Calculated properties

adsorbed H atom on CO-precovered Ru(10-15), CO precoverage 5.9 × 10¹⁴ cm⁻², supercell area of 1.69 nm² | rev-vdW-DF2 | shortest adsorbate-to-substrate H–Ru bond distance: 1.88 Å